| formula | space group | case | method | result |
|---|---|---|---|---|
| CoPt6Rh2 | C2/m, no. 12 | - | r2SCAN meta-GGA | E_form -0.05 eV atom⁻¹ |
| CaCs2F12Zn3 | R-3m, no. 166 | - | r2SCAN meta-GGA | maximum ρλ over the transport axes 397 ×10⁻¹⁶ Ω m²; spin polarisation of the current -100 % |
| C12H22CdN4O14 | P-1, no. 2 | - | r²SCAN+rVV10 | shortest H–O bond length 0.97 Å; shortest N–H bond length 1.04 Å; shortest H–C bond length 1.09 Å; shortest C–O bond length 1.23 Å; shortest N–C bond length 1.33 Å; shortest Cd–O bond length 2.29 Å |
| FeMnPd4 | Cmmm, no. 65 | - | r2SCAN meta-GGA | elastic constant C44 88.2 GPa; elastic constant C55 77.2 GPa; elastic constant C66 80.9 GPa |
| BeZnSi2P4 | I-4 | - | r2SCAN meta-GGA | elastic constant C11 161 GPa; elastic constant C12 61.5 GPa; elastic constant C13 65.5 GPa; elastic constant C33 164 GPa; elastic constant C44 84.3 GPa; elastic constant C66 82.2 GPa |
| Mg4PdPt5 | Pmmm, no. 47 | - | r2SCAN meta-GGA | modulus of rigidity (G) 62.7 GPa; Young modulus 166 GPa; Poisson coefficient 0.32; mass density 12.7 g/cc; bulk modulus B 152 GPa; A_U 0.86 |
| CdGeO3 | C2/c | - | HSE06 hybrid DFT | theoretical band gap 3.26 eV |
| C11H9N5O | P2_1, no. 4 | - | r²SCAN+rVV10 | shortest H–N bond length 1.05 Å; shortest C–H bond length 1.08 Å; shortest C–O bond length 1.23 Å; shortest C–N bond length 1.30 Å; C–C nearest-neighbor distance 1.39 Å |
| BaIr2Ge2 | P21/c | 193Ir Mössbauer spectrum | r2SCAN meta-GGA | average isomer shift relative to Ir metal -0.12 mm/s |
| ScMgPt | Pnma | - | r2SCAN meta-GGA | electron occupation of the 3d subshell per scandium atom 1.8; mean energy of the filled scandium 3d states measured from the Fermi level -2.33 eV; electron occupation of the 5d subshell per platinum atom 9.2; mean energy of the filled platinum 5d states measured from the Fermi level -3.73 eV |
| CoLaMgY2 | P4/mmm, no. 123 | - | r2SCAN meta-GGA | real part of the relative permittivity at 633 nm -5.4; imaginary permittivity ε″ at 633 nm 14 |
| Bi4O5F2 | P21 | - | r2SCAN meta-GGA | ⟨V_Bader⟩(Bi) 21.0 Å3; ⟨V_Bader⟩(O) 13.3 Å3; ⟨V_Bader⟩(F) 16.1 Å3 |
| ScSnTa | P4/nmm, no. 129 | - | r2SCAN meta-GGA | log-log slope of magnetic moment versus volume 0.10; bulk modulus B 110 GPa |
| Ag6ScZn5 | Cmmm, no. 65 | - | r2SCAN meta-GGA | R(450 nm) 68 %; R(550 nm) 69 %; R(633 nm) 70 %; R(650 nm) 70 % |
| Au3Bi3Sr | P6_3/m, no. 176 | - | r²SCAN+rVV10 | Sr 4d projected DOS at the Fermi level (states/eV per Sr atom) 0.17; Au 5d projected DOS at the Fermi level (states/eV per Au atom) 0.049; Bi 6s projected DOS at the Fermi level (states/eV per Bi atom) 0.025; Bi 6p projected DOS at the Fermi level (states/eV per Bi atom) 0.33 |
| AuSeSn | Pnma, no. 62 | - | r²SCAN+rVV10 | shortest Au–Sn bond length 2.68 Å; shortest Au–Se bond length 2.69 Å |
| KUO2(CO3) | P63/mmc | - | r²SCAN+U shifted to the HSE06 gap | long-wavelength refractive index 1.71; ε_inf 2.93; index of refraction at 589 nm 1.73; birefringence in the long-wavelength limit 0.118; birefringence at a wavelength of 589 nm 0.122; Abbe number 60 |
| Tl2PmYSe4 | P2/m | - | r²SCAN+rVV10 | electron occupation of the 6s subshell per thallium atom 1.9; Tl 6s-band center vs. VBM (occupied states) -4.93 eV; electron occupation of the 6p subshell per thallium atom 0.9; electron occupation of the 5d subshell per promethium atom 1.8; electron occupation of the 4d subshell per yttrium atom 1.7; electron occupation of the 4p subshell per selenium atom 4.7 |
| Fe6La12Sb | Im-3, no. 204 | Mössbauer signal from 121Sb nuclei | r2SCAN meta-GGA | Sb IS vs. InSb 1.07 mm/s; quadrupolar coupling constant at the Sb nucleus -0.79 mm/s; principal component of the electric field gradient at the antimony site 1.79 ×10²¹ V/m²; asymmetry parameter of the electric field gradient at Sb 0.73 |
| Ge2LaPt5 | Immm, no. 71 | - | r2SCAN meta-GGA | electron occupation of the 4s subshell per germanium atom 1.4; mean energy of the filled germanium 4s states measured from the Fermi level -10.00 eV; electron occupation of the 4p subshell per germanium atom 2.8; mean energy of the filled germanium 4p states measured from the Fermi level -4.87 eV |
| niobium ditelluride | Fmm2, no. 42 | - | r²SCAN+rVV10 | maximum ρλ over the transport axes 161 ×10⁻¹⁶ Ω m²; spin polarisation of the current -25 % |
| Ti4Ni2In5 | P2/m | - | r2SCAN meta-GGA | Ni–Ni nearest-neighbor distance 2.44 Å; shortest Ti–Ni bond length 2.50 Å; shortest Ni–In bond length 2.72 Å; In–In nearest-neighbor distance 2.93 Å |
| Al3Ca3Sn2Zn | P-62m, no. 189 | - | r2SCAN meta-GGA | N(E_F) including spin-orbit coupling 0.34 per eV per atom |
| Ba8Bi5F | I-4 | - | r²SCAN+rVV10 | E(VB) − E(VB−1) 0.00 eV |